Computed values

| Formula | System | Method | Remark | Result |
|---|---|---|---|---|
| a-Ta2O5 with an OH site density of 4.7 sites/nm² | methoxo(methyl)bis(methylcyclopentadienyl)hafnium adsorbed, surface cell area 1.27 nm² | transition-state theory on ωB97M-V//r2SCAN+rVV10 | not checked against measurements; one patch of a glass that a learned potential made; the adsorbed molecule has a nearly broken bond; the slab has a lower form | activation energy for molecular desorption from the Arrhenius equation at 250 °C 1.98 eV; log10 k_des (k_des in s⁻¹) for desorption of the intact molecule at 150 °C -1.8; log10 k_des (k_des in s⁻¹) for desorption of the intact molecule at 250 °C 2.7; log10 k_des (k_des in s⁻¹) for desorption of the intact molecule at 350 °C 5.8; log10 k_des (k_des in s⁻¹) for desorption of the intact molecule at 450 °C 8.0 |
| MoCl4 adsorbed on B-precovered Mo(110) with 23.2 B atoms per nm² | supercell area of 1.12 nm² | optB88-vdW//rev-vdW-DF2 | the same calculation in rev-vdW-DF2 missed its lab check on clean surfaces; an adsorbed state may be short-lived; it may split as it lands | adsorption energy penalty vs. the clean surface (positive = weaker binding) 2.01 eV |
| β-Si3N4(0001) terminated with 6.0 OH nm⁻² and 6.0 NH nm⁻² | ordered monolayer of the silanetriol C12H12O3Si (O-H* + R-Si(OH)3 → O-Si(OH)2R* + H2O, R = biphenyl-4-yl), surface density 2 molecules per nm², 1 in each cell | rev-vdW-DF2 | this kind of calculation missed its lab check; such changes were mostly too negative; the silanes aren't cross-linked | coating-induced work function change Δφ from the vacuum level shift under flat-band conditions -1.54 eV |
| N solute at the Σ13 (320)/[001] symmetrical tilt grain boundary of fcc Cu | A = 0.69 nm² per solute | RPBE | the same calculation in r2SCAN missed its lab check | segregation energy from interstitial solution in bulk copper to the energetically most favourable site (negative if bound) -0.60 eV |